r²SCAN with semicore states run on In-Ga-O in the amorphous phase (In:Ga at. ratio 1:1), In atom (bonded to 5 O at 2.06 to 2.30 Å), pristine, quenched model 2 (remark: such values missed their lab check, which had only other elements; a learned potential made the glass) finished: quadrupole coupling C_Q of ¹¹⁵In = -344 MHz
r2SCAN meta-GGA run on amorphous mixed oxide of indium, gallium and zinc in the atomic proportions 1:2:1, In atom (bonded to 6 O; 2.95 Å from the defect) at interstitial H (charge -1; as a hydroxyl; nearest metals Zn at 2.3 Å, Ga at 2.4 Å, Zn at 2.9 Å, In at 2.9 Å and Ga at 3.0 Å) (remark: such values missed their lab check, which had only other elements; a learned potential made the glass; metals trap two of the electrons, and in HSE06 such forms are almost never as stable as charge +1; includes a lasting rearrangement of the glass) finished: quadrupole coupling C_Q of ¹¹⁵In = -165 MHz, field-gradient asymmetry η = 0.81